DFT results

| Crystal | System | Method | Remark | (+1/0) charge-transition level measured from the valence-band top of bixbyite In₂O₃ [eV] |
|---|---|---|---|---|
| an O vacancy with added N near the interface of amorphous Al2O3 on bixbyite In2O3(001) | 5.2 Å into the amorphous Al2O3 from interface 1 | r2SCAN | one site in one model; a metastable level in HSE06; includes a wider rearrangement of the stack; the same calculation in HSE06 missed its lab check | 1.01 |